Computed values

| Formula | Symmetry | System | Functional | Remark | net magnetic moment μ [μB/atom] |
|---|---|---|---|---|---|
| CoFe₄ | C2/m, monoclinic | - | AM05 | doubtful | 0.50 |
| TiWS₂Te₂ | P6̄m2, hexagonal | +2% strain along the [112̄0] axis, no transverse cell relaxation | rVV10 | doubtful: the cells may be in different spin or electronic states, so their differences needn't come from the stated change | 0.03 |